Calculated properties

When Ba4Ca8H21F3 (P321) is calculated with r2SCAN, the E_form is -1.1 eV per atom.
When MnGeO3 (C2/c) is calculated with HSE06, the computed energy gap is 2.7 eV.
When GdAcUO6 (P21/m) is calculated with r2SCAN, the E_form is -3.6 eV per atom.
We ran HSE06 on Ce2HfO5 (C2/c) and found that its computed energy gap is 2.5 eV.